Relaxed structures from a DFT study of SiH3CH3 adsorbed on Co/Si-terminated CoSi(100) precovered with 2.6 acac per nm²

They can include metastable forms and reference structures, such as a clean host or a free molecule. Learned potentials proposed many of the starting structures, and made any amorphous part.

A slab (C21Co64H34O8Si65), relaxed in rev-vdW-DF2 with the first 64 atoms held:
192
Lattice="12.4992 0 0 0 12.4992 0 0 0 27.5" pbc="T T F"
Co 0 2.219 6
Co 6.25 2.219 6
Co 3.125 5.344 6
Co 9.374 5.344 6
Co 0 8.469 6
Co 6.25 8.469 6
Co 3.125 11.594 6
Co 9.374 11.594 6
Si 0.983 0 6.055
Si 7.232 0 6.055
Si 4.107 3.125 6.055
Si 10.357 3.125 6.055
Si 0.983 6.25 6.055
Si 7.232 6.25 6.055
Si 4.107 9.374 6.055
Si 10.357 9.374 6.055
Si 4.687 0.58 6.874
Si 10.937 0.58 6.874
Co 2.468 1.562 6.929
Co 8.718 1.562 6.929
Si 1.562 3.704 6.874
Si 7.812 3.704 6.874
Co 5.593 4.687 6.929
Co 11.842 4.687 6.929
Si 4.687 6.829 6.874
Si 10.937 6.829 6.874
Co 2.468 7.812 6.929
Co 8.718 7.812 6.929
Si 1.562 9.954 6.874
Si 7.812 9.954 6.874
Co 5.593 10.937 6.929
Co 11.842 10.937 6.929
Co 4.687 2.468 8.21
Co 10.937 2.468 8.21
Co 1.562 5.593 8.21
Co 7.812 5.593 8.21
Co 4.687 8.718 8.21
Co 10.937 8.718 8.21
Co 1.562 11.842 8.21
Co 7.812 11.842 8.21
Si 0.58 1.562 8.264
Si 6.829 1.562 8.264
Si 3.704 4.687 8.264
Si 9.954 4.687 8.264
Si 0.58 7.812 8.264
Si 6.829 7.812 8.264
Si 3.704 10.937 8.264
Si 9.954 10.937 8.264
Co 5.344 0 9.138
Co 11.594 0 9.138
Si 3.125 0.983 9.084
Si 9.374 0.983 9.084
Co 2.219 3.125 9.138
Co 8.469 3.125 9.138
Si 0 4.107 9.084
Si 6.25 4.107 9.084
Co 5.344 6.25 9.138
Co 11.594 6.25 9.138
Si 3.125 7.232 9.084
Si 9.374 7.232 9.084
Co 2.219 9.374 9.138
Co 8.469 9.374 9.138
Si 0 10.357 9.084
Si 6.25 10.357 9.084
Co 0.028 2.234 10.403
Co 6.274 2.231 10.427
Co 3.139 5.348 10.42
Co 9.388 5.343 10.421
Co 0.012 8.482 10.419
Co 6.267 8.476 10.425
Co 3.153 11.594 10.414
Co 9.377 11.591 10.418
Si 0.99 0.008 10.471
Si 4.118 3.123 10.489
Si 10.366 3.129 10.466
Si 7.228 6.242 10.5
Si 0.981 6.25 10.501
Si 4.117 9.371 10.498
Si 10.349 9.369 10.494
Si 7.226 12.488 10.5
Si 4.711 0.55 11.335
Si 10.951 0.552 11.28
Co 2.48 1.539 11.288
Co 8.707 1.547 11.326
Si 1.57 3.709 11.276
Si 7.838 3.671 11.323
Si 4.696 6.811 11.326
Si 10.951 6.806 11.311
Co 2.478 7.785 11.304
Si 7.826 9.914 11.336
Si 1.577 9.95 11.27
Co 11.83 10.944 11.339
Co 5.604 4.664 11.389
Co 11.867 4.656 11.364
Co 8.723 7.766 11.356
Co 5.601 10.918 11.38
Co 10.985 2.408 12.51
Co 4.726 2.441 12.569
Co 7.831 5.545 12.594
Co 1.614 5.625 12.623
Co 4.717 8.699 12.596
Co 10.969 8.704 12.584
Co 7.82 11.817 12.608
Co 1.622 11.874 12.555
Si 0.606 1.548 12.822
Si 3.719 4.692 12.782
Si 9.957 4.665 12.766
Si 0.611 7.79 12.835
Si 3.743 10.947 12.813
Si 6.844 1.543 12.87
Si 6.827 7.744 12.86
Si 9.958 10.876 12.859
Co 2.207 3.121 13.33
Si 9.466 0.863 13.397
Co 11.634 6.158 13.435
Co 2.203 9.361 13.353
Si 0.101 10.286 13.403
Si 3.143 1.023 13.527
Co 8.574 2.976 13.533
Co 5.281 6.155 13.549
Co 8.502 9.229 13.463
Si 0.106 4.009 13.584
Si 6.416 3.981 13.601
Si 9.477 7.103 13.585
Si 3.179 7.227 13.58
Si 6.33 10.193 13.619
Co 5.397 12.405 13.61
Co 11.621 12.388 13.569
H 11.826 0.745 14.782
O 11.683 3.609 15.04
O 2.924 0.75 15.246
C 4.944 5.006 15.219
H 3.425 3.467 15.309
O 5.963 4.042 15.266
O 6.081 10.366 15.348
O 8.842 3.292 15.436
O 11.668 6.316 15.356
O 8.527 9.139 15.406
H 2.4 10.685 15.35
O 3.181 7.409 15.477
H 8.437 11.591 15.545
C 6.286 11.752 15.458
C 3.845 12.269 15.483
C 5.2 0.153 15.627
C 5.332 6.377 15.585
C 9.364 6.917 15.56
C 3.685 4.414 15.819
H 2.821 5.088 15.789
H 8.708 6.045 15.792
H 11.082 9.263 15.813
Si 11.703 11.721 15.814
H 5.422 1.196 15.879
H 7.792 0.712 15.957
C 3.245 11.005 15.992
C 7.618 12.129 16.033
H 1.229 2.216 16.126
H 6.316 6.473 16.059
C 10.723 6.566 16.126
C 4.324 7.264 16.068
C 8.753 8.162 16.146
H 3.984 10.211 16.074
C 11.778 3.096 16.239
H 0.308 9.437 16.199
C 11.812 9.881 16.353
H 10.466 12.187 16.53
C 9.268 3.026 16.593
H 0.348 12.323 16.585
C 0.646 2.869 16.798
H 1.182 3.83 16.858
H 3.915 4.152 16.869
C 10.632 2.835 16.977
H 2.811 11.233 16.985
H 5.282 8.87 17.064
H 7.628 11.844 17.104
H 7.225 3.016 17.265
C 4.566 8.063 17.306
H 11.587 9.866 17.434
C 10.987 6.471 17.601
C 8.364 8.294 17.593
C 8.23 2.937 17.698
H 3.635 8.514 17.67
H 7.552 9.028 17.676
H 0.609 2.407 17.792
H 11.913 5.906 17.766
H 10.792 2.491 18
H 8.062 7.33 18.027
H 11.118 7.48 18.022
H 10.153 5.988 18.129
H 5.02 7.438 18.089
H 9.216 8.673 18.181
H 8.333 1.991 18.253
H 8.374 3.753 18.427

A slab (C21Co64H34O8Si65), relaxed in rev-vdW-DF2 with the first 64 atoms held:
192
Lattice="12.4992 0 0 0 12.4992 0 0 0 27.5" pbc="T T F"
Co 0 2.219 6
Co 6.25 2.219 6
Co 3.125 5.344 6
Co 9.374 5.344 6
Co 0 8.469 6
Co 6.25 8.469 6
Co 3.125 11.594 6
Co 9.374 11.594 6
Si 0.983 0 6.055
Si 7.232 0 6.055
Si 4.107 3.125 6.055
Si 10.357 3.125 6.055
Si 0.983 6.25 6.055
Si 7.232 6.25 6.055
Si 4.107 9.374 6.055
Si 10.357 9.374 6.055
Si 4.687 0.58 6.874
Si 10.937 0.58 6.874
Co 2.468 1.562 6.929
Co 8.718 1.562 6.929
Si 1.562 3.704 6.874
Si 7.812 3.704 6.874
Co 5.593 4.687 6.929
Co 11.842 4.687 6.929
Si 4.687 6.829 6.874
Si 10.937 6.829 6.874
Co 2.468 7.812 6.929
Co 8.718 7.812 6.929
Si 1.562 9.954 6.874
Si 7.812 9.954 6.874
Co 5.593 10.937 6.929
Co 11.842 10.937 6.929
Co 4.687 2.468 8.21
Co 10.937 2.468 8.21
Co 1.562 5.593 8.21
Co 7.812 5.593 8.21
Co 4.687 8.718 8.21
Co 10.937 8.718 8.21
Co 1.562 11.842 8.21
Co 7.812 11.842 8.21
Si 0.58 1.562 8.264
Si 6.829 1.562 8.264
Si 3.704 4.687 8.264
Si 9.954 4.687 8.264
Si 0.58 7.812 8.264
Si 6.829 7.812 8.264
Si 3.704 10.937 8.264
Si 9.954 10.937 8.264
Co 5.344 0 9.138
Co 11.594 0 9.138
Si 3.125 0.983 9.084
Si 9.374 0.983 9.084
Co 2.219 3.125 9.138
Co 8.469 3.125 9.138
Si 0 4.107 9.084
Si 6.25 4.107 9.084
Co 5.344 6.25 9.138
Co 11.594 6.25 9.138
Si 3.125 7.232 9.084
Si 9.374 7.232 9.084
Co 2.219 9.374 9.138
Co 8.469 9.374 9.138
Si 0 10.357 9.084
Si 6.25 10.357 9.084
Co 0.005 2.221 10.412
Co 6.27 2.22 10.42
Co 3.14 5.361 10.422
Co 9.387 5.356 10.418
Co 0.013 8.458 10.422
Co 6.244 8.457 10.433
Co 3.144 11.604 10.4
Co 9.399 11.615 10.419
Si 0.988 0.012 10.455
Si 7.241 0.005 10.483
Si 4.105 3.127 10.496
Si 10.348 3.125 10.507
Si 0.978 6.249 10.503
Si 7.233 6.247 10.499
Si 4.101 9.333 10.542
Si 10.356 9.358 10.499
Si 4.712 0.579 11.262
Si 10.951 0.568 11.3
Si 1.569 3.672 11.315
Si 7.824 3.694 11.323
Co 5.598 4.648 11.298
Co 11.84 4.644 11.311
Si 4.697 6.827 11.305
Si 10.936 6.811 11.299
Co 8.733 7.79 11.348
Si 1.569 9.934 11.289
Si 7.846 9.929 11.307
Co 5.61 10.85 11.348
Co 11.844 10.899 11.29
Co 2.494 1.545 11.354
Co 8.736 1.561 11.388
Co 2.49 7.784 11.395
Co 1.592 11.864 12.504
Co 7.867 11.856 12.544
Co 4.726 2.494 12.611
Co 10.969 2.471 12.622
Co 1.576 5.533 12.57
Co 7.849 5.578 12.584
Co 10.986 8.716 12.622
Si 0.584 1.563 12.74
Si 3.686 11.004 12.703
Si 6.849 1.577 12.798
Si 6.885 7.781 12.845
Co 4.711 8.684 12.827
Si 9.988 10.939 12.838
Si 3.709 4.614 12.887
Si 9.967 4.662 12.895
Si 0.619 7.812 12.866
Co 5.35 6.173 13.337
Co 11.621 6.194 13.341
Co 5.393 12.46 13.275
Si 0.109 10.318 13.423
Co 11.658 12.425 13.384
Co 2.17 2.982 13.525
Si 3.187 6.994 13.539
Co 8.519 9.295 13.456
Co 2.241 9.387 13.475
Si 6.415 10.327 13.497
Si 3.323 0.873 13.567
Si 9.562 0.877 13.621
Co 8.401 3.06 13.55
Si 0.059 4.053 13.588
Si 6.295 4.067 13.554
Si 9.481 7.141 13.625
C 4.802 9.167 14.934
O 5.633 10.336 15.02
H 0.253 0.274 15.232
O 2.801 0.797 15.207
C 1.806 1.79 15.191
C 8.087 1.946 15.242
O 2.73 7.181 15.195
C 3.389 9.51 15.227
O 9.15 1.024 15.29
O 8.487 9.806 15.33
H 6.68 0.31 15.395
O 6.211 4.238 15.4
O 9.164 6.98 15.363
C 2.371 8.532 15.364
O 0.116 4.195 15.463
C 2.244 3.129 15.583
C 8.409 3.335 15.61
H 6.523 8.038 15.603
H 12.164 1.903 15.728
H 3.213 10.505 15.652
C 0.518 1.219 15.759
H 5.942 1.9 15.771
H 4.981 7.124 15.754
C 5.452 8.114 15.836
C 6.855 1.3 15.851
H 3.245 3.203 16.02
C 1.284 4.07 16.031
C 7.353 4.194 16.029
H 11.654 6.176 16.045
H 0.314 8.22 15.958
H 9.39 3.496 16.07
C 9.963 7.405 16.345
C 1.222 8.725 16.316
C 9.064 9.742 16.446
H 1.002 9.794 16.445
H 0.72 0.93 16.806
H 1.885 5.951 16.761
C 10.928 6.393 16.849
H 7.08 1.126 16.919
H 7.44 6.138 16.886
H 5.357 8.453 16.887
C 9.904 8.664 16.88
H 9.187 11.829 16.893
H 4.99 11.693 17.035
H 10.431 5.433 17.056
C 1.587 4.971 17.175
C 7.445 5.087 17.218
H 1.486 8.305 17.305
C 8.836 10.902 17.378
H 7.751 11.019 17.528
H 11.47 6.739 17.738
H 2.413 4.581 17.782
H 6.548 4.94 17.839
H 8.343 4.897 17.817
H 0.694 5.115 17.798
H 10.508 8.846 17.77
H 2.046 11.704 17.967
C 4.829 11.669 18.122
H 3.109 1.375 18.202
H 9.329 10.768 18.348
H 4.871 10.618 18.445
H 5.658 12.205 18.609
Si 3.187 12.435 18.597
H 2.997 12.366 20.08

A slab (C21Co64H34O8Si65), relaxed in rev-vdW-DF2 with the first 64 atoms held:
192
Lattice="12.4992 0 0 0 12.4992 0 0 0 27.5" pbc="T T F"
Co 0 2.219 6
Co 6.25 2.219 6
Co 3.125 5.344 6
Co 9.374 5.344 6
Co 0 8.469 6
Co 6.25 8.469 6
Co 3.125 11.594 6
Co 9.374 11.594 6
Si 0.983 0 6.055
Si 7.232 0 6.055
Si 4.107 3.125 6.055
Si 10.357 3.125 6.055
Si 0.983 6.25 6.055
Si 7.232 6.25 6.055
Si 4.107 9.374 6.055
Si 10.357 9.374 6.055
Si 4.687 0.58 6.874
Si 10.937 0.58 6.874
Co 2.468 1.562 6.929
Co 8.718 1.562 6.929
Si 1.562 3.704 6.874
Si 7.812 3.704 6.874
Co 5.593 4.687 6.929
Co 11.842 4.687 6.929
Si 4.687 6.829 6.874
Si 10.937 6.829 6.874
Co 2.468 7.812 6.929
Co 8.718 7.812 6.929
Si 1.562 9.954 6.874
Si 7.812 9.954 6.874
Co 5.593 10.937 6.929
Co 11.842 10.937 6.929
Co 4.687 2.468 8.21
Co 10.937 2.468 8.21
Co 1.562 5.593 8.21
Co 7.812 5.593 8.21
Co 4.687 8.718 8.21
Co 10.937 8.718 8.21
Co 1.562 11.842 8.21
Co 7.812 11.842 8.21
Si 0.58 1.562 8.264
Si 6.829 1.562 8.264
Si 3.704 4.687 8.264
Si 9.954 4.687 8.264
Si 0.58 7.812 8.264
Si 6.829 7.812 8.264
Si 3.704 10.937 8.264
Si 9.954 10.937 8.264
Co 5.344 0 9.138
Co 11.594 0 9.138
Si 3.125 0.983 9.084
Si 9.374 0.983 9.084
Co 2.219 3.125 9.138
Co 8.469 3.125 9.138
Si 0 4.107 9.084
Si 6.25 4.107 9.084
Co 5.344 6.25 9.138
Co 11.594 6.25 9.138
Si 3.125 7.232 9.084
Si 9.374 7.232 9.084
Co 2.219 9.374 9.138
Co 8.469 9.374 9.138
Si 0 10.357 9.084
Si 6.25 10.357 9.084
Co 0.028 2.234 10.403
Co 6.276 2.233 10.425
Co 3.137 5.348 10.419
Co 9.389 5.345 10.422
Co 0.01 8.482 10.42
Co 6.266 8.476 10.424
Co 3.151 11.591 10.415
Co 9.378 11.591 10.42
Si 0.989 0.006 10.473
Si 4.118 3.124 10.486
Si 10.367 3.13 10.465
Si 0.979 6.25 10.502
Si 7.228 6.243 10.5
Si 4.115 9.37 10.496
Si 10.348 9.37 10.498
Si 7.227 12.487 10.499
Si 4.71 0.555 11.319
Si 10.953 0.551 11.283
Co 2.479 1.537 11.287
Co 8.708 1.548 11.325
Si 1.571 3.708 11.277
Si 7.841 3.673 11.322
Si 4.695 6.809 11.325
Si 10.95 6.808 11.313
Co 2.475 7.785 11.305
Si 1.576 9.949 11.274
Si 7.824 9.914 11.339
Co 11.831 10.942 11.344
Co 5.605 4.664 11.385
Co 11.866 4.656 11.365
Co 8.72 7.769 11.358
Co 5.603 10.916 11.374
Co 10.984 2.412 12.508
Co 4.729 2.445 12.564
Co 7.83 5.547 12.595
Co 1.613 5.623 12.624
Co 4.71 8.695 12.592
Co 10.965 8.707 12.591
Co 7.822 11.818 12.609
Co 1.622 11.872 12.561
Si 0.604 1.552 12.821
Si 3.718 4.691 12.777
Si 9.956 4.668 12.767
Si 0.609 7.791 12.834
Si 3.743 10.945 12.807
Si 6.852 1.547 12.857
Si 6.822 7.745 12.859
Si 9.956 10.873 12.867
Co 2.212 3.114 13.332
Si 9.469 0.862 13.397
Co 11.63 6.16 13.438
Co 2.205 9.361 13.361
Si 0.105 10.29 13.416
Si 3.157 1.008 13.517
Co 8.575 2.976 13.536
Co 5.282 6.148 13.545
Co 8.483 9.235 13.475
Si 0.108 4.008 13.585
Si 6.416 3.981 13.594
Si 9.472 7.111 13.587
Si 3.178 7.223 13.582
Si 6.306 10.202 13.622
Co 5.406 12.425 13.571
Co 11.621 12.393 13.566
H 11.926 0.746 14.764
O 11.684 3.61 15.04
O 2.783 0.674 15.245
C 4.943 4.991 15.211
H 3.419 3.457 15.291
O 5.962 4.026 15.26
O 5.96 10.371 15.337
O 8.849 3.273 15.434
O 11.669 6.334 15.357
O 8.474 9.131 15.418
H 2.755 10.386 15.365
C 6.163 11.763 15.432
O 3.179 7.39 15.477
C 5.062 0.154 15.583
C 5.332 6.36 15.582
C 9.363 6.928 15.564
H 8.313 11.608 15.56
C 3.694 12.284 15.651
H 5.29 1.21 15.775
C 3.684 4.4 15.809
H 2.823 5.076 15.782
H 8.731 6.036 15.79
H 11.008 9.338 15.82
Si 11.602 11.796 15.827
H 7.658 0.729 15.95
C 7.485 12.146 16.031
H 6.315 6.454 16.056
C 10.729 6.604 16.128
C 4.324 7.246 16.065
H 1.237 2.313 16.205
C 8.714 8.151 16.153
C 3.141 11.033 16.2
C 11.777 3.169 16.267
H 0.219 9.537 16.259
C 11.712 9.966 16.383
H 10.33 12.274 16.466
C 9.266 3.058 16.605
H 0.188 12.419 16.671
C 0.645 2.99 16.845
H 3.879 10.47 16.77
H 2.255 11.284 16.805
H 1.166 3.96 16.863
H 3.913 4.13 16.858
C 10.631 2.93 17.011
H 5.218 8.905 17.009
H 7.475 11.868 17.104
H 7.225 3.147 17.272
C 4.572 8.053 17.294
H 11.453 9.948 17.457
C 11.01 6.563 17.602
C 8.3 8.258 17.595
C 8.216 2.938 17.695
H 3.63 8.441 17.7
H 7.478 8.98 17.677
H 11.953 6.031 17.776
H 0.607 2.575 17.86
H 8.003 7.283 18.008
H 11.114 7.589 17.991
H 8.229 1.922 18.122
H 10.788 2.637 18.05
H 5.102 7.462 18.054
H 10.195 6.073 18.154
H 9.138 8.636 18.204
H 8.426 3.635 18.523

A slab (C21Co64H34O8Si65), relaxed in rev-vdW-DF2 with the first 64 atoms held:
192
Lattice="12.4992 0 0 0 12.4992 0 0 0 27.5" pbc="T T F"
Co 0 2.219 6
Co 6.25 2.219 6
Co 3.125 5.344 6
Co 9.374 5.344 6
Co 0 8.469 6
Co 6.25 8.469 6
Co 3.125 11.594 6
Co 9.374 11.594 6
Si 0.983 0 6.055
Si 7.232 0 6.055
Si 4.107 3.125 6.055
Si 10.357 3.125 6.055
Si 0.983 6.25 6.055
Si 7.232 6.25 6.055
Si 4.107 9.374 6.055
Si 10.357 9.374 6.055
Si 4.687 0.58 6.874
Si 10.937 0.58 6.874
Co 2.468 1.562 6.929
Co 8.718 1.562 6.929
Si 1.562 3.704 6.874
Si 7.812 3.704 6.874
Co 5.593 4.687 6.929
Co 11.842 4.687 6.929
Si 4.687 6.829 6.874
Si 10.937 6.829 6.874
Co 2.468 7.812 6.929
Co 8.718 7.812 6.929
Si 1.562 9.954 6.874
Si 7.812 9.954 6.874
Co 5.593 10.937 6.929
Co 11.842 10.937 6.929
Co 4.687 2.468 8.21
Co 10.937 2.468 8.21
Co 1.562 5.593 8.21
Co 7.812 5.593 8.21
Co 4.687 8.718 8.21
Co 10.937 8.718 8.21
Co 1.562 11.842 8.21
Co 7.812 11.842 8.21
Si 0.58 1.562 8.264
Si 6.829 1.562 8.264
Si 3.704 4.687 8.264
Si 9.954 4.687 8.264
Si 0.58 7.812 8.264
Si 6.829 7.812 8.264
Si 3.704 10.937 8.264
Si 9.954 10.937 8.264
Co 5.344 0 9.138
Co 11.594 0 9.138
Si 3.125 0.983 9.084
Si 9.374 0.983 9.084
Co 2.219 3.125 9.138
Co 8.469 3.125 9.138
Si 0 4.107 9.084
Si 6.25 4.107 9.084
Co 5.344 6.25 9.138
Co 11.594 6.25 9.138
Si 3.125 7.232 9.084
Si 9.374 7.232 9.084
Co 2.219 9.374 9.138
Co 8.469 9.374 9.138
Si 0 10.357 9.084
Si 6.25 10.357 9.084
Co 0.005 2.221 10.413
Co 6.27 2.221 10.419
Co 3.14 5.361 10.422
Co 9.387 5.356 10.418
Co 0.013 8.458 10.422
Co 6.244 8.457 10.433
Co 3.143 11.604 10.401
Co 9.399 11.614 10.418
Si 0.987 0.012 10.457
Si 7.241 0.004 10.482
Si 4.105 3.128 10.495
Si 10.348 3.125 10.508
Si 0.978 6.25 10.502
Si 7.233 6.247 10.5
Si 4.101 9.333 10.543
Si 10.356 9.357 10.499
Si 4.711 0.579 11.261
Si 10.951 0.568 11.299
Si 1.568 3.673 11.315
Si 7.825 3.693 11.323
Co 5.599 4.648 11.298
Co 11.84 4.644 11.311
Si 4.697 6.827 11.305
Si 10.936 6.811 11.3
Co 8.733 7.79 11.349
Si 1.57 9.935 11.289
Si 7.845 9.928 11.308
Co 5.609 10.85 11.348
Co 11.845 10.897 11.289
Co 2.493 1.547 11.355
Co 8.737 1.56 11.387
Co 2.491 7.784 11.394
Co 1.593 11.865 12.508
Co 7.867 11.855 12.543
Co 4.727 2.496 12.608
Co 10.971 2.471 12.624
Co 1.575 5.535 12.569
Co 7.849 5.577 12.585
Co 10.986 8.716 12.623
Si 0.585 1.563 12.748
Si 3.687 11.005 12.706
Si 6.85 1.578 12.794
Si 6.886 7.781 12.846
Co 4.712 8.684 12.829
Si 9.987 10.938 12.836
Si 3.71 4.616 12.885
Si 9.967 4.662 12.897
Si 0.62 7.812 12.866
Co 5.35 6.173 13.338
Co 11.62 6.195 13.342
Co 5.395 12.461 13.273
Si 0.109 10.318 13.422
Co 11.658 12.423 13.379
Co 2.168 2.988 13.522
Si 3.187 6.994 13.54
Co 8.519 9.294 13.456
Co 2.241 9.387 13.474
Si 6.413 10.329 13.5
Si 3.326 0.877 13.564
Si 9.564 0.875 13.619
Co 8.404 3.057 13.55
Si 0.06 4.056 13.587
Si 6.296 4.065 13.555
Si 9.48 7.141 13.628
C 4.806 9.164 14.937
O 5.637 10.334 15.026
O 2.818 0.82 15.208
C 1.822 1.808 15.196
C 8.094 1.937 15.239
O 2.728 7.18 15.195
C 3.393 9.508 15.224
H 0.271 0.291 15.261
O 9.158 1.017 15.29
O 8.478 9.804 15.328
H 6.689 0.298 15.373
O 6.211 4.229 15.401
O 9.157 6.977 15.365
C 2.373 8.533 15.364
O 0.119 4.204 15.467
C 2.255 3.155 15.571
C 8.409 3.326 15.61
H 6.523 8.028 15.607
H 3.223 10.503 15.65
C 0.55 1.229 15.791
C 6.862 1.284 15.838
H 5.949 1.885 15.761
H 12.192 1.91 15.79
H 4.976 7.123 15.764
C 5.452 8.112 15.841
H 3.258 3.239 16.002
C 1.288 4.085 16.03
C 7.35 4.18 16.034
H 0.316 8.228 15.966
H 9.389 3.488 16.072
H 11.647 6.189 16.055
C 1.227 8.73 16.319
C 9.947 7.404 16.353
H 1.01 9.8 16.445
C 9.033 9.735 16.454
H 0.783 0.935 16.831
H 1.91 5.952 16.772
H 7.087 1.103 16.905
H 7.414 6.114 16.916
C 10.917 6.397 16.858
H 5.36 8.457 16.89
C 9.873 8.66 16.895
H 9.145 11.819 16.922
H 10.426 5.434 17.06
H 4.938 11.872 17.143
C 1.589 4.977 17.182
C 7.438 5.059 17.233
H 1.493 8.31 17.308
C 8.779 10.889 17.388
H 7.69 11.006 17.509
H 3.224 12.056 17.54
H 2.402 4.573 17.797
H 8.341 4.872 17.824
H 0.692 5.137 17.793
H 11.453 6.745 17.75
H 10.465 8.841 17.794
H 4.439 2.351 17.874
H 6.546 4.886 17.858
C 4.236 12.059 17.969
H 9.244 10.748 18.372
H 4.316 11.229 18.688
Si 4.569 1.197 18.815
H 5.95 1.242 19.392
H 3.604 1.42 19.936
